Simulation summary

When orthorhombic SiC (Cmmm) (pressurized to 8 GPa) is calculated with r2SCAN+D3(BJ), the longest C bond length in the first coordination shell is 1.364 Å and the relative volume change is -6.494 %.